[HSE06 hybrid DFT] Li2PbF6 (space group R3, no. 146), nickel atom occupying a lithium lattice site (Ni_Li) (site 1 of 2), site fraction 1/8 (remark: doubtful: it includes the strain energy of another functional's geometry): substitution energy E_sub = 2.11 eV
[DFT (PBEsol)] FeCu3Sb4Te4 (space group Pm) (remark: not the ground state): ρ = 6.247 g/cm³, average nearest-neighbor distance = 2.507 Å, lattice parameter a = 6.042 Å, b lattice parameter = 4.262 Å, c-axis length = 12.84 Å, angle between the a and c axes of the conventional cell = 90.09 degrees